DFT results

We ran the RPA on the volume (on r²SCAN's orbitals) on rhombohedral VTiC₂ (space group R-3m, #166) and found that its volume in the random-phase approximation is 9.50 Å³/atom.
When Ruddlesden–Popper PbCs₂Br₄ is calculated with r²SCAN+rVV10, the bulk elastic modulus is 17 GPa.